We ran PBEsol on rescaled r2SCAN geometries on the bound H–vacancy pair, with the vacancy on the Ti site, in titanium disilicide (No. 63) (H coordination: 2 Si + 2 Ti, incl. E_f of the Ti vacancy, μ_H from H₂(g), μ_Ti from elemental Ti) (remark: not checked against measurements) and found that its solution energy (without zero-point energy) is 3.47 eV and its solution energy (with zero-point energy from r2SCAN) is 3.51 eV.
When the etch step (*Si)GeF3 + HF(g) → *SiH + GeF4(g) (HF breaking the last Ge-Si back bond) on H/Si(111) at a coverage of one H on every top-layer Si atom (simulation box with 1.15 nm² in-plane area) is calculated with transition-state theory on HSE06-D3(BJ)//r2SCAN+rVV10 with a ωB97M-V cluster correction (remark: r2SCAN+rVV10 missed its lab check on barriers; a lower path may exist), the log10 of the rate of crossing the barrier in s⁻¹ (from the gas at 1 Torr, per free site, 25 °C) is -30.1, the log10 of the rate of crossing the barrier in s⁻¹ (from the gas at 1 Torr, per free site, 250 °C) is -16.1, the log10 of the rate of crossing the barrier in s⁻¹ (from the gas at 1 Torr, per free site, 600 °C) is -8.5, the log10 of the rate constant of crossing the barrier in s⁻¹ (from the adsorbed state, 25 °C) is -25.4, the log10 of the rate constant of crossing the barrier in s⁻¹ (from the adsorbed state, 250 °C) is -9.5 and the log10 of the rate constant of crossing the barrier in s⁻¹ (from the adsorbed state, 600 °C) is -1.0.
When the 6-cation-layer α-Al₂O₃(112̄0) slab (corundum, R3̄c) in vacuum (Miller indices referred to a 4.8 × 4.8 × 13.0 Å cell, 1 H₂O adsorbed per 36 Å² surface cell on each side) is calculated with one-shot HSE06 on r2SCAN+rVV10 orbitals and geometries (remark: not checked against measurements; sensitive to the arrangement of H; the k-mesh can miss a band edge), the electron affinity (from the bulk band edge, mean of both faces) is -0.31 eV.
When GaN (space group P63mc) with 2.08% Mg occupancy of the Ga sites (9.2×10²⁰ Mg atoms per cm³) (neutral dopants on a regular lattice, r2SCAN cell of the dopant-free crystal, SOC off) is calculated with HSE06 on r2SCAN geometries (remark: not checked against measurements), the Fermi level below the valence band edge (undoped host with as many holes in rigid bands) is 0.138 eV and the density of states at the Fermi level (undoped host with as many holes in rigid bands) is 1e+22 per eV per cm³.
We ran DD-RSH-CAM on Pb incorporated on the Mg sublattice (Pb_{Mg}) in rocksalt magnesia (remark: a further charge may be stable) and found that its highest stable charge is 2 e and its lowest stable charge is 0.00 e.
When the reaction Mo(C6H6)* → Mo(cyclo[CCHCHCHCHCH])* + H* on Mo(111) is calculated with rev-vdW-DF2 (remark: this method puts whole depositions too far uphill), the reaction energy (each species adsorbed separately) is -0.16 eV.
When the 180° domain wall on (010) in polar orthorhombic (Pca21) ZrO2 (with the tetragonal pattern kept and the polar layers in register, strained across the polar axis by +3% along a and 0% along b) is calculated with LDA on r2SCAN+rVV10 geometries (remark: not checked against measurements), the wall energy is 336.7 mJ/m² and the barrier for the whole wall to move one step (with oxygen staying in its cation tetrahedron) is 33.6 mJ/m².
When wurtzite GaN with 8.33% B on the cation sublattice ((0001)-oriented film at +2% biaxial strain, single Ga₄₄B₄N₄₈ special quasirandom structure) is calculated with r2SCAN+rVV10 (remark: not checked against measurements), the static permittivity perpendicular to c (at fixed strain) is 10.51 and the static permittivity along c (at fixed strain) is 11.04.
We ran PBE0-D3(BJ) on the gas-phase reaction Zr(OiPr)4 + HF → ZrF(OiPr)3 + iPrOH (remark: not checked against measurements; the reactants first form a complex; the barrier from the reactants' complex may be much higher) and found that its activation enthalpy at 298 K (one step, from separated reactants) is -46.3 kJ/mol and its activation entropy at 298 K and 1 bar (one step, from separated reactants) is -167 J/(mol K).
When oxygen interstitial near the heterointerface of an amorphous HfO₂ film on amorphous SiO₂ (2.2 Å into the amorphous SiO2 from interface 2, bonded to 1 O + 1 Si at charge 0, bonded to 1 Hf + 1 Si at charge -2) is calculated with TASK (remark: one site in one model; includes a wider rearrangement of the stack; not converged with the cell's size; the same calculation in HSE06 missed its lab check), the transition level above valence band of amorphous HfO2 (0/-2) is 0.85 eV.
When an ordered monolayer of the thiol C8H18S (R-SH → RS* + ½ H2, R = octyl) on clean Pt(111) is calculated with optB88-vdW on rev-vdW-DF2 geometries (remark: this kind of calculation missed its lab check), the packing density with the lowest energy per molecule (out of 3.75, 4.28 and 5) is 3.75 molecules/nm².
We ran B2GP-PLYP-D3(BJ)//ωB97X-D3(BJ) on the gas-phase dissociative ionization e⁻ + V(NEtMe)2 → V(NEtMe)⁺ (rearranged) + NEtMe + 2 e⁻ (remark: not checked against measurements) and found that its thermochemical threshold energy at 0 K is 9.07 eV.